SOGGA gives a neutral O interstitial in NiAl (I41/amd) (36-atom cell) a density of states N(E) averaged over approximately E_F ± 0.4 eV of 0.277 states/eV per atom.
r2SCAN+rVV10 predicts that the (11-20) surface of SrCaAg2As2 (P-3m1) (8.9 Å film) has an ionisation energy of 3.7 eV.